Computed values

crystal & symmetry & system & functional & remark & result \\
\hline
MFM capacitor at V = 0 (film: Pca21 Hf0.5Zr0.5O2 (001), both electrodes: Mo (110)) & - & 8 cation planes thick, ordered alloy, bcc Mo strained to fit the film, abrupt single-domain model, polarization relative to cubic fluorite, Al replacing the metal in the top electrode's first plane, P pointing toward the top interface & RPBE on r2SCAN+rVV10 geometries & not checked against measurements & shift of the top interface's electron barrier from the unmodified interface's -0.87 eV \\
AlNi & Pm-3m, cubic & randomly distributed Mg_Al substitutional defects, 12% of Al sites, equivalent to 6.1 per 100 total lattice sites, no thermal vibrations, isotropic average & PBEsol + Kubo-Greenwood & - & residual resistivity 3.9 μΩ cm; residual resistivity per defect concentration 0.64 μΩ cm per % of sites \\